DFT results

r2SCAN+rVV10 predicts that the (102) surface of MgGeAs2 (I-42d) has an E_surf of 0.8 J/m^2.

r2SCAN predicts that ScFe₂Si₂ (100) (No. 57) (remark: may be polar) has an E_surf of 2.3 J/m^2.

r2SCAN gives the (105) surface of YFe2Si2 (I4/mmm) an E_surf of 1.8 J/m^2.

r2SCAN predicts that Fe₈Co₂Ga (111̄) (No. 12) has an E_surf of 2.5 J/m^2.

r2SCAN predicts that Lu₅Ga₃ (101̄0) (No. 193) has an E_surf of 1.3 J/m^2.

r2SCAN predicts that Pr₂InH₂ (103) (No. 139) has an E_surf of 0.9 J/m^2.

r2SCAN predicts that LaGa₂Al₂ (110) (No. 139) has an E_surf of 0.9 J/m^2.

r2SCAN predicts that Ca₂Hg (112) (No. 62) has an E_surf of 0.6 J/m^2.

r2SCAN+D4 predicts that the (01-18) surface of Bi2TeS2 (R3m) has an E_surf of 0.4 J/m^2.

r2SCAN gives the (01-12) surface of Nb5Al2C3 (R-3m) an E_surf of 2.1 J/m^2.

r2SCAN predicts that MnAl₃ (112) (No. 139) (spin polarisation off) has an E_surf of 0.9 J/m^2.

r2SCAN+rVV10 gives Cu₃GeTe₄ (111) (No. 121) an E_surf of 0.6 J/m^2.

r2SCAN predicts that the (103) surface of SrCu2O2 (I41/amd) has an E_surf of 0.9 J/m^2.

r2SCAN predicts that RbFe₂Te₃ (010) (No. 63) has an E_surf of 0.1 J/m^2.

r2SCAN gives Mg₂Sn₂Sb₃N (311̄) (No. 5) an E_surf of 0.4 J/m^2.

r2SCAN gives Co₆AlSi (100) (No. 123) an E_surf of 2.1 J/m^2.

r2SCAN predicts that Al₂Hf₅N₃ (011̄8) (No. 166) has an E_surf of 1.9 J/m^2.